Calculated properties

compound  symmetry  system  method  remark  result
orthorhombic ordered W₀.₅Mo₀.₅S₂  No. 35  S vacancy, 4e (0, 0.12, 0.33)  r²SCAN+rVV10 with HSE06 band edges  -  unpaired electrons (charge 0) 0.00; unpaired electrons (charge -1) 1
alpha-silicon nitride  -  As substitutional on N, crystallographic site 6c, frac. coords. [0.0, 0.69, 0.04]  r²SCAN with HSE06 band edges  further charges may be stable  unpaired electrons (charge +4) 0.00; unpaired electrons (charge +2) 0.00; unpaired electrons (charge +1) 1; unpaired electrons (charge 0) 0.00; unpaired electrons (charge -2) 0.00; unpaired electrons (charge -3) 1
monoclinic RbBaScSi₃O₉  No. 14  O vacancy, 4e (0.1, 0.71, 0.0)  r²SCAN with HSE06 band edges  further charges may be stable  unpaired electrons (charge +2) 0.00; unpaired electrons (charge +1) 1; unpaired electrons (charge 0) 0.00
monoclinic rubidium lanthanum tungstate (RbLaW₂O₈)  No. 12  Eu substitutional on La  r²SCAN with HSE06 band edges  -  unpaired electrons (charge 0) 6; unpaired electrons (charge -1) 7
rhombohedral Ba₇Zr(BO₃)₆  No. 148  La substitutional on Ba, position 3a, x/a = 0, y/b = 0, z/c = 0  r²SCAN with HSE06 band edges  further charges may be stable  unpaired electrons (charge +1) 0.00; unpaired electrons (charge 0) 1
shcherbinaite (vanadium(V) oxide)  -  O vacancy, 4e (0.25, 0.1, 0.49)  r²SCAN+rVV10 with HSE06 band edges  further charges may be stable  unpaired electrons (charge +2) 0.00; unpaired electrons (charge +1) 1
wurtzite InP  P63mc  Zr on In's site  r²SCAN+rVV10 with HSE06 band edges  further charges may be stable  unpaired electrons (charge +1) 0.00; unpaired electrons (charge 0) 1
rhombohedral Zn₃GaAlSe₆  No. 146  Si substitutional on Ga  r²SCAN with HSE06 band edges  -  unpaired electrons (charge +1) 0.00; unpaired electrons (charge 0) 1; unpaired electrons (charge -1) 0.00
beta-strontium cyanamide  No. 166  Cu in an interstitial position  r²SCAN with HSE06 band edges  further charges may be stable  unpaired electrons (charge +2) 1; unpaired electrons (charge +1) 0.00; unpaired electrons (charge -1) 0.00
orthorhombic La₂NBr₂F  No. 72  Zr substitutional on La  r²SCAN with HSE06 band edges  further charges may be stable  unpaired electrons (charge +1) 0.00; unpaired electrons (charge 0) 1
triclinic MgMoO₄·H₂O  No. 2  F substitutional on O, 2i site at (0.14, 0.63, 0.83)  r²SCAN with HSE06 band edges  -  unpaired electrons (charge +1) 0.00; unpaired electrons (charge 0) 1
Ba2InSbSe5  Cmc21  Sb on In's site  r²SCAN+rVV10 with HSE06 band edges  further charges may be stable; By its imaginary polar vibration the perfect crystal would distort at 0 K, and these numbers are for the undistorted form  unpaired electrons (charge +2) 0.00; unpaired electrons (charge +1) 1; unpaired electrons (charge 0) 0.00